Computed values

Formula & Space group & Case & Functional & Softest optical mode frequency at q = 0 (negative if unstable) [cm⁻¹] \\
\hline
chalcopyrite AgGaSe2 & I-42d & -3.6% biaxial strain in the (001) plane, other dimensions held & CHGNet 0.3.0 (machine-learned potential) & -45.88 \\
ZnO & P42/mnm & -2.25% uniaxial strain along [100] & GGA-PBEsol & 42.12 \\